Calculated properties

When Ge2Nb3SiW3 in P-62m, #189 is calculated with LDA, the density of states within about 0.2 eV of the Fermi energy is 0.387 states/eV per atom.

We ran HISS on BiInSb2Te6 in Imm2 and found that its V/N is 31.7 Å^3/atom.

We ran HSE06 on Co2Fe7 in P-31m, #162 (remark: doubtful: the cells may be in different spin or electronic states, so their differences needn't come from the stated change) and found that its lowest optical-branch frequency at the BZ center (negative for an imaginary mode) is 131.6 cm^-1.

We ran r2SCAN on InAl3N2P2 in P3m1 (remark: without LO-TO splitting) and found that its highest phonon wavenumber at q = 0 (without LO–TO splitting) is 706 cm^-1.

We ran HSE06 on Co2ILiO6 in R3, #146 and found that its V/N is 9.7 Å^3/atom.

We ran r2SCAN on AuBa2CuP2 in P-6m2, #187 and found that its V/N is 24.7 Å^3/atom.

We ran r2SCAN on Mg3SnTe4 in R-3m, #166 and found that its enthalpy of formation is -0.79 eV per atom.

We ran SevenNet-0 (machine-learned potential) on B3GaSb4 in P3m1, #156 (remark: without LO-TO splitting) and found that its highest phonon wavenumber at q = 0 (without LO–TO splitting) is 529 cm^-1.